freestanding (001)-oriented monoclinic Hf0.5Zr0.5O2 (P21/c) thin film with a thickness of 6 cation layers, planes alternating Hf and Zr, 2×1 in-plane supercell, unpassivated, 2 Y substituting Hf plus 1 O vacancy per 53 Å² surface cell, dopants in the top cation layer at the lower-vacuum-level face of the undoped film
functional: r2SCAN+rVV10
remark: this method missed its lab check
ΔE_seg of Y from the middle of the slab (favorable if < 0): -0.779 eV per Y